Compound  Case  Functional  Remark  Zr 3d5/2 BE (vs. E_vac of the adsorbate-free surface, one-point calibration to experiment) [eV]
hydroxylated monoclinic ZrO2(-111) surface (4.5 bridging OH/nm²)  surface Zr atom (bonded to 7 O and H; 1.2 Å below the adsorbate-free surface's top heavy atom) beside intact adsorbed SiH2(NEt2)2, 0.75 nm⁻² coverage  HSE06 ΔSCF on r2SCAN+rVV10 geometries  its lab check passed, but had no case like this; its calibration, in a metal, may not carry over; a bond of the surface opens; less sure for a transition metal in a compound  186.37